{"formula": "B2 CoGa", "case": "under biaxial strain of +0.75% in the (111) plane", "xc": "r2SCAN meta-GGA", "density of states within about 0.2 eV of the Fermi energy [states/eV per atom]": 0.632, "average Fermi velocity [10⁵ m/s]": 2.603, "total energy per atom referenced to zero strain [meV atom⁻¹]": 1.604, "average in-plane stress (σxx + σyy)/2 (tensile > 0) [GPa]": 2.929}
{"formula": "V₂TiTa₂C₅", "sg": "R3m", "xc": "rMS-RPBEl", "remark": "doubtful", "density of states within about 0.2 eV of the Fermi energy [states/eV per atom]": 0.330}
{"formula": "CuCo₂GaTe₄", "sg": "I4̄2m", "xc": "r2SCAN meta-GGA", "remark": "not the ground state; doubtful", "density of states within about 0.2 eV of the Fermi energy [states/eV per atom]": 0.797}
{"formula": "PbMoF₆", "sg": "R3̄", "xc": "vdW-DF-C09", "density of states within about 0.2 eV of the Fermi energy [states/eV per atom]": 0.925, "spin polarization ratio near the Fermi energy [%]": 100, "largest local magnetic moment (spin contribution) [Bohr magnetons]": 1.548}
{"formula": "Co₂AuCu₂In", "sg": "P3m1", "case": "pressurized to 8 GPa", "xc": "DFT-LDA", "density of states within about 0.2 eV of the Fermi energy [states/eV per atom]": 1.080, "spin polarization ratio near the Fermi energy [%]": -54.38, "largest local magnetic moment (spin contribution) [Bohr magnetons]": 0.885}
{"formula": "CdSnBi2", "sg": "Fm-3m", "xc": "HSEsol", "density of states within about 0.2 eV of the Fermi energy [states/eV per atom]": 0.504, "average Fermi velocity [10⁵ m/s]": 9.707}
{"formula": "L10 VRh", "case": "ε_[100] = +2%, uniaxial", "xc": "r²SCAN+SOC", "density of states within about 0.2 eV of the Fermi energy [states/eV per atom]": 1.071, "average Fermi velocity [10⁵ m/s]": 4.359, "total energy per atom referenced to zero strain [meV atom⁻¹]": 5.062, "uniaxial normal stress (compression negative) [GPa]": 5.986}
{"formula": "Ti₅MnRh₄", "sg": "P4/mmm", "xc": "WC", "density of states within about 0.2 eV of the Fermi energy [states/eV per atom]": 0.759}
{"formula": "Ag₂Cd₂InGa", "sg": "Pm", "case": "+3.6% (001) biaxial strain, out-of-plane dimension fixed", "xc": "SCAN+rVV10", "density of states within about 0.2 eV of the Fermi energy [states/eV per atom]": 0.314}
{"formula": "TiMoSe₂Te₂", "sg": "P3m1", "xc": "r²SCAN+rVV10", "remark": "doubtful: the average over energy may be far from the value at the Fermi level itself, and can even change the other way", "density of states within about 0.2 eV of the Fermi energy [states/eV per atom]": 0.234}
{"formula": "PtCo₂Pd", "sg": "P3m1", "case": "fixed FeCo₂Pd cell", "xc": "DFT (PBEsol)", "density of states within about 0.2 eV of the Fermi energy [states/eV per atom]": 0.806, "average Fermi velocity [10⁵ m/s]": 4.062, "spin polarization ratio near the Fermi energy [%]": -45.68, "largest local magnetic moment (spin contribution) [Bohr magnetons]": 1.748, "orbital magnetic moment μL of the most magnetic species [Bohr magnetons]": 0.080}
{"formula": "Ca₂N (calcium subnitride)", "sg": "R3̄m", "xc": "r²SCAN+D3(BJ)", "density of states within about 0.2 eV of the Fermi energy [states/eV per atom]": 0.267, "average Fermi velocity [10⁵ m/s]": 5.144}
{"formula": "RuCo₅Cu₂", "sg": "Immm", "case": "strained +4.5% in shear between [001] and [100]", "xc": "OFR2", "density of states within about 0.2 eV of the Fermi energy [states/eV per atom]": 1.079, "spin polarization ratio near the Fermi energy [%]": -43.82, "largest local magnetic moment (spin contribution) [Bohr magnetons]": 1.743}
{"formula": "Pt3Cu4", "sg": "R3m", "case": "+2% biaxial strain in the (0001) plane, other dimensions held", "xc": "DFT (PBEsol)", "density of states within about 0.2 eV of the Fermi energy [states/eV per atom]": 0.545, "total energy per atom referenced to zero strain [meV atom⁻¹]": 16.29, "average in-plane stress (σxx + σyy)/2 (tensile > 0) [GPa]": 9.277}
{"formula": "BaVMnP2", "sg": "I-4m2", "case": "-2.25% biaxial strain in the (001) plane", "xc": "DFT (PBEsol)", "density of states within about 0.2 eV of the Fermi energy [states/eV per atom]": 0.565, "spin polarization ratio near the Fermi energy [%]": -20.31, "largest local magnetic moment (spin contribution) [Bohr magnetons]": 1.493, "total energy per atom referenced to zero strain [meV atom⁻¹]": 4.025, "average in-plane stress (σxx + σyy)/2 (tensile > 0) [GPa]": -1.512}
{"formula": "InB₄N₂P₃", "sg": "R3m", "xc": "rev-vdW-DF2", "density of states within about 0.2 eV of the Fermi energy [states/eV per atom]": 0.125}
{"formula": "Ag₄Hg₅Al", "sg": "P4/mmm", "xc": "MS-B86bl", "density of states within about 0.2 eV of the Fermi energy [states/eV per atom]": 0.286}
{"formula": "Ti₃Se₂Te₄", "sg": "P3̄m1", "xc": "r²SCAN+D3(BJ)", "density of states within about 0.2 eV of the Fermi energy [states/eV per atom]": 0.406, "arithmetic mean of the Voigt and Reuss shear moduli [GPa]": 22.90, "VRH-averaged elastic modulus E [GPa]": 55.96, "elastic modulus C11 [GPa]": 94.98, "elastic modulus C12 [GPa]": 22.16, "elastic modulus C13 [GPa]": 15.33}
{"formula": "SrCa2Ga4", "sg": "Immm", "xc": "DFT-LDA", "density of states within about 0.2 eV of the Fermi energy [states/eV per atom]": 0.623}
{"formula": "BaTlO₃", "sg": "Pm3̄m", "xc": "DFT (PBEsol)", "density of states within about 0.2 eV of the Fermi energy [states/eV per atom]": 0.394, "arithmetic mean of the Voigt and Reuss shear moduli [GPa]": 51.47, "VRH-averaged elastic modulus E [GPa]": 132.9, "elastic modulus C11 [GPa]": 200.9, "elastic modulus C12 [GPa]": 58.34, "elastic modulus C44 [GPa]": 41.29}
{"formula": "VTi2Si2C5", "sg": "P3m1", "case": "-1.5% biaxial strain in the (11-20) plane", "xc": "DFT (PBEsol)", "density of states within about 0.2 eV of the Fermi energy [states/eV per atom]": 0.520, "largest local magnetic moment (spin contribution) [Bohr magnetons]": 0.000, "total energy per atom referenced to zero strain [meV atom⁻¹]": 5.156, "average in-plane stress (σxx + σyy)/2 (tensile > 0) [GPa]": -4.806}
{"formula": "Y₃Sc₃C₂", "sg": "C2/m", "case": "ordered, space group C2/m, 50% unlike pairs", "xc": "r²SCAN+SOC", "density of states within about 0.2 eV of the Fermi energy [states/eV per atom]": 0.994, "relative energy E_rel (reference: C2 ordering) [meV atom⁻¹]": -7.928}
{"formula": "Y2Zr6SO", "sg": "Fm-3m", "xc": "HSE06 hybrid DFT", "density of states within about 0.2 eV of the Fermi energy [states/eV per atom]": 0.316}
{"formula": "HgGeBi₂", "sg": "I4̄2d", "case": "+1.6% strain along the [110] axis, no transverse cell relaxation", "xc": "mBEEF", "density of states within about 0.2 eV of the Fermi energy [states/eV per atom]": 0.186}